DFT results

formula & space group & system & theory & remark & result \\
\hline
(10-10) hexagonal Sc3RuGa2Al3 surface & P-62m, No. 189 & d_slab = 22.9 Å & r2SCAN & - & vacuum work function 3.6 eV \\
trigonal InGa3As3Sb & P3m1, No. 156 & point defect Al(Ga) (next to 1 As and 3 Sb), on 1 of 12 sublattice sites & LDA & doubtful: it includes the strain energy of another functional's geometry & ΔE_sub -0.1 eV \\